Calculated properties

Crystal; Symmetry; Case; Method; Remark; Result
AgRhTe2; R-3m; -; MS1; -; density of states within about 0.2 eV of the Fermi energy 0.120 states/eV per atom
Li4RaSb2; R-3m; (0001) in-plane biaxial strain of +1%, no out-of-plane cell relaxation; PET-MAD-S 1.6 (machine-learned potential); without LO-TO splitting; maximum zone-center phonon frequency (no LO-TO splitting) 345 cm^-1
B3N2As; R32; -; rev-vdW-DF2; without LO-TO splitting; maximum zone-center phonon frequency (no LO-TO splitting) 1250 cm^-1
GaSiS; R-3m; constrained to the GaGeS lattice; HSE06; -; calculated bandgap energy 1.43 eV